DFT results

Task: estimate the r2SCAN result for Zr26Ni27Sn27 [F-43m].
Answer: calculated density 7.72 g/cm^3, formation energy ΔE_cp relative to the most competing phases 42 meV per atom, cohesive energy 5.22 eV per atom and electronic DOS g(E_F) 0.14 per eV per atom

Q: What does r2SCAN give for Ti7Ta2Pd11 [P4mm] (no spin)?
A: The calculated density is 9.89 g/cm^3, the cohesive energy is 5.22 eV per atom and the electronic DOS g(E_F) is 0.685 per eV per atom.